| Formula | Symmetry | Functional | Electron band mass [m₀] |
|---|---|---|---|
| GaSBr | Pmn21 | r2SCAN+D3(BJ) | 0.36 |